First-principles data

Mn3C2 (R-3c, no. 167), Cl_{i} | r2SCAN (remark: with the framework broken) | binding energy of one added Cl atom: -4.25 eV